Computed values

Cs2SnP2 [Ibam, orthorhombic] was studied in r²SCAN+rVV10, where its electrons per atom (filled shells, Cs 5p) equals 5.9, its band centre from the valence band top (filled shells, Cs 5p) equals -9.22 eV, its electrons per atom (filled shells, Sn 5s) equals 1.2, its band centre from the valence band top (filled shells, Sn 5s) equals -7.78 eV, its electrons per atom (filled shells, Sn 5p) equals 2.3 and its electrons per atom (filled shells, P 3p) equals 4.2.
Cu6AsSe2 [C2/c, monoclinic] was studied in r²SCAN, where its electrons per atom (filled shells, Se 4p) equals 4.8 and its band centre from the Fermi level (filled shells, Se 4p) equals -3.95 eV.
Hf2(CN2)N2 [P-3m1] was studied in r²SCAN, where its electrons per atom (filled shells, Hf 5d) equals 2.0, its band centre from the valence band top (filled shells, Hf 5d) equals -3.37 eV, its electrons per atom (filled shells, C 2p) equals 1.9, its band centre from the valence band top (filled shells, C 2p) equals -5.61 eV, its electrons per atom (filled shells, N 2p) equals 4.1 and its band centre from the valence band top (filled shells, N 2p) equals -3.22 eV.
Within r²SCAN, BaSi6 [Cmcm, orthorhombic] is found to have an electrons per atom (filled shells, Ba 5p) of 5.9, a band centre from the Fermi level (filled shells, Ba 5p) of -14.31 eV, an electrons per atom (filled shells, Si 3p) of 2.9 and a band centre from the Fermi level (filled shells, Si 3p) of -4.52 eV.
Y2Rh3Ir3B4 [P2/m, monoclinic] was studied in r²SCAN, where its electrons per atom (filled shells, B 2p) equals 2.5 and its band centre from the Fermi level (filled shells, B 2p) equals -4.68 eV.
Within r²SCAN, Cu2PdSi [Cmcm, orthorhombic] is found to have an electrons per atom (filled shells, Cu 3d) of 9.7, a band centre from the Fermi level (filled shells, Cu 3d) of -3.58 eV, an electrons per atom (filled shells, Pd 4d) of 9.4, a band centre from the Fermi level (filled shells, Pd 4d) of -3.84 eV, an electrons per atom (filled shells, Si 3p) of 3.2 and a band centre from the Fermi level (filled shells, Si 3p) of -4.78 eV.
Within r²SCAN, Sc5As2Se2 [Cmce, orthorhombic] is found to have an electrons per atom (filled shells, Sc 3d) of 2.0, a band centre from the Fermi level (filled shells, Sc 3d) of -2.42 eV, an electrons per atom (filled shells, As 4s) of 1.5, a band centre from the Fermi level (filled shells, As 4s) of -11.92 eV, an electrons per atom (filled shells, As 4p) of 4.0 and a band centre from the Fermi level (filled shells, As 4p) of -3.92 eV.
LaCuGeN [P4/nmm] was studied in r²SCAN, where its electrons per atom (filled shells, La 5d) equals 1.7, its band centre from the Fermi level (filled shells, La 5d) equals -3.16 eV, its electrons per atom (filled shells, La 4f) equals 0.2, its band centre from the Fermi level (filled shells, La 4f) equals -2.27 eV, its electrons per atom (filled shells, Cu 3d) equals 9.7 and its band centre from the Fermi level (filled shells, Cu 3d) equals -3.60 eV.
Within r²SCAN, Ba3Zn9Ga2 [Immm, orthorhombic] is found to have an electrons per atom (filled shells, Ba 5p) of 6.0, a band centre from the Fermi level (filled shells, Ba 5p) of -13.89 eV, an electrons per atom (filled shells, Zn 3d) of 10, a band centre from the Fermi level (filled shells, Zn 3d) of -7.46 eV, an electrons per atom (filled shells, Ga 4s) of 1.6 and a band centre from the Fermi level (filled shells, Ga 4s) of -6.10 eV.
Within r²SCAN, Sc4SiSe2S [P2/m, monoclinic] is found to have an electrons per atom (filled shells, Sc 3d) of 1.9, a band centre from the Fermi level (filled shells, Sc 3d) of -3.12 eV, an electrons per atom (filled shells, Si 3p) of 3.4, a band centre from the Fermi level (filled shells, Si 3p) of -2.30 eV, an electrons per atom (filled shells, Se 4p) of 4.8 and a band centre from the Fermi level (filled shells, Se 4p) of -4.73 eV.
Sc12Co6In [Im-3, cubic] was studied in r²SCAN, where its electrons per atom (filled shells, In 5p) equals 3.1 and its band centre from the Fermi level (filled shells, In 5p) equals -1.66 eV.
Within r²SCAN, Zr2Rh5Sb [Pbam] is found to have an electrons per atom (filled shells, Sb 5p) of 3.3 and a band centre from the Fermi level (filled shells, Sb 5p) of -5.00 eV.
C28H34N4O2 [P-1, triclinic] was studied in r²SCAN+rVV10, where its electrons per atom (filled shells, N 2p) equals 3.5 and its band centre from the valence band top (filled shells, N 2p) equals -5.84 eV.
HfRuAl3 [Pm-3m, cubic] was studied in r²SCAN, where its electrons per atom (filled shells, Hf 5d) equals 3.2, its band centre from the Fermi level (filled shells, Hf 5d) equals -2.94 eV, its electrons per atom (filled shells, Ru 4d) equals 7.6, its band centre from the Fermi level (filled shells, Ru 4d) equals -2.82 eV, its electrons per atom (filled shells, Al 3p) equals 2.1 and its band centre from the Fermi level (filled shells, Al 3p) equals -3.86 eV.
Within r²SCAN, 6H-SrIrO3 is found to have an electrons per atom (filled shells, Ir 5d) of 6.7, a band centre from the Fermi level (filled shells, Ir 5d) of -3.69 eV, an electrons per atom (filled shells, O 2p) of 5.0 and a band centre from the Fermi level (filled shells, O 2p) of -4.35 eV.
NbFeGa [Imma] was studied in r²SCAN, where its electrons per atom (filled shells, Ga 4p) equals 2.5 and its band centre from the Fermi level (filled shells, Ga 4p) equals -3.51 eV.